DFT results

* CuI···H2O2 precursor complex on the gas-phase protolysis pathway to Cu(OOH) + HI, S = 0: ωB97X-D3(BJ) distance between the H and I atoms that become bonded in the reaction 4.86 Å, bond order (Mayer) of the H–I bond formed on going from reactants to products 0.00